Simulation summary

Within HSE06+D3, COSe [R3m] (+3% biaxial strain in the (10-10) plane) is found to have a lowest q = 0 optical phonon frequency ν_opt (minus sign if imaginary) of 67.27 cm-1.